According to DFT (r2SCAN), ordered AlAs0.5P0.5 (#123) has a density of 3.880 g/cm³, a mean distance to the nearest neighbour of 2.575 Å, a mean distance from As to its 6 nearest neighbours of 2.576 Å and a mean distance from P to its 6 nearest neighbours of 2.576 Å.
At the r2SCAN+SOC level, a Cd atom occupying a Ca lattice site in CaFeCoC2 (#119) (1 in 5) shows a density of states within about 0.4 eV of the Fermi level of 0.389 states/eV per atom.
At the DFT (r2SCAN) level, a slab cut parallel to the (001) plane of VSiO3 (about 10 Å thick (on the ordered crystal's own axes)) (remark: not the ground state) shows a largest spin moment on one atom of 2.363 μB.
At the BLYP level, Pb2SnS3(010) (#59) (18.6 Å film) shows an electron affinity of 2.9 eV.
According to hybrid DFT (HSE06), Nb2CoSi2(010) (#12) (3.7 Å film) has a density of states within about 0.2 eV of the Fermi level of 0.478 states/eV per atom.
According to r2SCAN+SOC, a Sn atom occupying a Zn lattice site (8-fold site) in BaMg6Zn4 (#187) (1 in 12) (remark: doubtful: it includes the strain energy of another functional's geometry) has a substitution energy of -0.6 eV.
At the MVS level, Mg5Ni(110) (#123) (4.4 Å film) shows a density of states within about 0.2 eV of the Fermi level of 0.509 states/eV per atom.
At the SCAN+rVV10 level, Pd3Pt3AlIn (C2/m) shows a formation energy of -0.6 eV/atom.